crystal, symmetry, system, theory, remark, energy of formation [eV per atom], experimental value
gamma-GaSe, R3m, "sheet, 1 layer", rev-vdW-DF2, -, -0.52, -
potassium bismuthate, R3̄c, -, MACE-MPA-0+D3(BJ) (machine-learned potential), -, -1.35, -
In₂AlPAs₂, Cm, -, PET-MAD-S 1.6+D3(BJ) (machine-learned potential), -, -0.45, -
PtSnS, P213, -, LAK, doubtful: it includes the strain energy of another functional's geometry, -0.61, -
ordered MoTe₀.₇₅S₁.₂₅, Cm, -, r2SCAN+D3(BJ), -, -0.75, -
ordered GaP₀.₂As₀.₈, R3m, -, PET-OMAD-S+D3(BJ) (machine-learned potential), -, -0.28, -
MoSTe, P-3m1, -, optB88-vdW, doubtful: it includes the strain energy of another functional's geometry, -0.51, -
SnGe₂STe₂, Cm, -, PET-OMat-S (machine-learned potential), -, -0.19, -
ordered W₀.₂₅Mo₀.₇₅N, P3̄m1, -, MACE-MPA-0 (machine-learned potential), -, -0.37, -
GeSnSiN4, Cm, -, r2SCAN+rVV10, doubtful: it includes the strain energy of another functional's geometry, -0.33, -
Ta₅AuS, F4̄3m, -, optB88-vdW, doubtful: it includes the strain energy of another functional's geometry, -0.36, -
A-type Y2O3, P-3m1, -, SevenNet-0 (machine-learned potential), -, -3.52, "Y2O3 (Ia-3): formation enthalpy -1907 kJ/mol, or -3.953 eV/atom (298 K)"
ordered In₀.₈Ga₀.₂Sb, R3m, -, DFT (PBE), -, -0.12, -
Au₃AsS₃, R3c, -, DFT (PBEsol), -, -0.06, -
ordered Cd₀.₅Zn₀.₅Te, R3m, -, PET-MAD-S 1.6 (machine-learned potential), -, -0.57, -
ordered AlTa₀.₅Nb₀.₅O₄, Cm, -, MACE-MPA-0+D3(BJ) (machine-learned potential), -, -3.04, -
Cu₃AgI₄, P4̄3m, -, r2SCAN meta-GGA, doubtful: it includes the strain energy of another functional's geometry, -0.32, -
ordered YSc₀.₅Ga₀.₅N₂, C2/m, -, r2SCAN meta-GGA, doubtful: it includes the strain energy of another functional's geometry, -1.48, -
ordered YSc₀.₅Al₀.₅N₂, P2/m, -, PW91, doubtful: it includes the strain energy of another functional's geometry, -1.51, -
ordered AlP₀.₂₅As₀.₅Sb₀.₂₅, R3m, -, MACE-MPA-0 (machine-learned potential), -, -0.41, -
rubidium germanium chloride, P2₁/m, -, PBE+D3(BJ), doubtful: it includes the strain energy of another functional's geometry, -1.54, -
boron nitride, P6̄m2, "2D slab, thickness 1 layer", r2SCAN+rVV10, -, -1.39, -
AgAuSSe, R3m, -, PET-OMat-S (machine-learned potential), -, 0.10, -
Ta₂MoO₈, -, 2D slab, r2SCAN+D3(BJ), -, -2.43, -
BiSbI₆, R3, -, PBE+D3(BJ), -, -0.74, -
MgZnSnO4, Pmc21, -, MACE-MPA-0 (machine-learned potential), -, -2.01, -
MgCo₆Si₆, P6/mmm, -, DFT (PBEsol), -, -0.56, -
NaCl-type magnesium selenide, -, -, DFT (PBE), -, -1.24, "formation enthalpy -272.3 kJ/mol (rocksalt, 298 K)"
YMnSi, P4/nmm, -, DFT (PBEsol), -, -0.62, -
AuCu₃Sn₄, P3̄m1, -, DFT (PBE), doubtful: it includes the strain energy of another functional's geometry, 0.01, -
α-lead(II) oxide, P4/nmm, -, r2SCAN meta-GGA, doubtful: it includes the strain energy of another functional's geometry, -1.33, "formation enthalpy -219 kJ/mol (litharge, 298 K)"
MgZn₂Te₃, P3m1, -, PET-MAD-S 1.6 (machine-learned potential), -, -0.74, -